Calculated properties

| compound | space group | system | method | density of states within about 0.4 eV of the Fermi energy [states/eV per atom] |
|---|---|---|---|---|
| ScNb$_{2}$Pt$_{6}$Ni$_{3}$ | C2/m | - | vdW-DF-cx | 0.797 |
| Ta$_{5}$VCN$_{5}$ | P3m1 | - | r²SCAN | 0.278 |
| Pd$_{9}$AlSn$_{2}$ | P-3m1 | - | SCAN | 0.600 |
| In5GaS8 | I-4 | at 2 GPa | HSE | 0.207 |